Calculated properties

When (cyclopentadienyl)trimethoxohafnium adsorbed on a full inhibitor layer of acetylacetone (enol) (bound by Hacac + OH* → C5H7O2* + H2O; 3.3 per nm²), less one molecule per cell, on amorphous HfO2 with 6.7 OH per nm² (1.19 nm² cell) is calculated with r2SCAN+rVV10 (remark: one patch of a glass that a learned potential made), the shortest distance from the molecule's Hf to an inhibitor's H is 3.08 Å, the vertical distance of the precursor's Hf above the undisturbed layer's highest heavy atom is 0.6 Å and the total Bader charge of the adsorbed molecule is 0.00 e.

When tetrakis(dimethylamido)hafnium adsorbed on a full inhibitor layer of pentanenitrile (bound by BuCN → C5H8N* + ½ H2; 2.7 per nm²) on bare W(110) (1.48 nm² cell) is calculated with r2SCAN+rVV10, the shortest distance from the molecule's Hf to an inhibitor's H is 3.11 Å, the vertical distance of the precursor's Hf above the undisturbed layer's highest heavy atom is 3.1 Å and the total Bader charge of the adsorbed molecule is 0.00 e.